First-principles data

Crystal  Symmetry  Theory  Mass that the first step gives off as S [%]
AgHg₂GaS₄ (silver mercury gallium sulfide)  I4̄2m  r²SCAN  9.1